First-principles data

formula; space group; theory; DD-r²SCANH E_g(min. direct) − E_g(fundamental) [eV]
rock-salt calcium oxide; -; DD-r2SCANH; 0.43
La2SeS2; #62; DD-r2SCANH with spin-orbit coupling; 0.00
cubic potassium hexachlorohafnate; -; DD-r2SCANH with spin-orbit coupling; 0.00
Ba2RaBr6; #139; DD-r2SCANH with spin-orbit coupling; 0.03
PbCdOCl2; C2/m; DD-r2SCANH with spin-orbit coupling; 0.00
PtNa2H4; #139; DD-r2SCANH with spin-orbit coupling; 0.01
arsenic trioxide (As2O3); #9; DD-r2SCANH with spin-orbit coupling; 0.25
silver tetrachloroaluminate (AgAlCl4); #82; DD-r2SCANH with spin-orbit coupling; 0.15
lithium metaborate (LiBO2); #14; DD-r2SCANH; 0.00
sodium monouranate (Na2UO4); #65; DD-r2SCANH with spin-orbit coupling; 0.00
KSc(C2O4)2·2H2O; P6222; DD-r2SCANH; 0.02
HgLuNaF6; #143; DD-r2SCANH with spin-orbit coupling; 0.23
AlBaGeH; #156; DD-r2SCANH with spin-orbit coupling; 0.46
BiCaCs; #129; DD-r2SCANH with spin-orbit coupling; 0.12
AlNaCs2F6; #225; DD-r2SCANH with spin-orbit coupling; 0.03
Na2LiPO4; Pc; DD-r2SCANH; 0.11